Calculated properties

Within r2SCAN, ordered Mg0.75Zn0.25Te (I-42m) is found to have a high-frequency dielectric constant ε_∞ of 5.55, a frequency of the lowest Γ-point optical mode of 58 1/cm, a highest zone-centre vibrational frequency including the LO shift of 292 1/cm and a polar coupling factor 1/ε(∞) − 1/ε(0) of 0.0557.